Simulation summary

formula  space group  case  method  average volume per atom [A^3/atom]
KAuH2  Immm  -  PET-OMAD-S (machine-learned potential)  18.5
ZrTaRu2  Fm-3m  -  GGA-PBEsol  16.1
In3GaAsBi3  R3m  -  GGA-PBEsol  33.8
anti-CdI2-type Ti2O  -  -  GFN1-xTB (tight binding)  12.5
In4N2PAs  I-42m  -  r2SCAN+D3(BJ)  20.5
MgYZnGa  F-43m  -  GGA-PBEsol  19.5
BaPt2Cd  R-3m  -  GGA-PBEsol  25.2
AgCuMgSnTe4  I-4  -2% uniaxial strain along [001]  r2SCAN+D3(BJ)-ATM  31.1
TaBTe  R-3m  -  BEEF-vdW  17.4
MgInI2Cl  P4/mmm  -  WC  31.7
K2BaSrSb2  P-4m2  -  GGA-PBEsol  43.1
HfTaNb2C4  Cmmm  -  HSE  11.3
Sr2AlAsO6  Fm-3m  +2% uniaxial strain along [111]  PET-OMat-S (machine-learned potential)  11.3
AgIn2AsTe2  I-4m2  -  r²SCAN  32.1
GaAlB2P4  Amm2  -  GGA-PBEsol  15.6
In5N2P2As  Imm2  -  GGA-PBEsol  21.3
As4Te4SeS  P2/m  -  HSE06+D3(BJ)  24.1
Mg2PdO4  Cmmm  -  WC  11.1
CsLiTeCl6  P312  at 8 GPa  LDA  23.0
rocksalt BaO  -  -1% biaxial strain in the (001) plane  PET-OMat-S (machine-learned potential)  21.8
Sn3C6Si  R3m  -  PET-OMat-S (machine-learned potential)  13.3
Ti3NbIn2  P4/mmm  at 10 GPa  HISS+SOC  17.1
Lu2TeS  R3m  -  r²SCAN  23.0
AuPdSn  F-43m  -  N12  20.7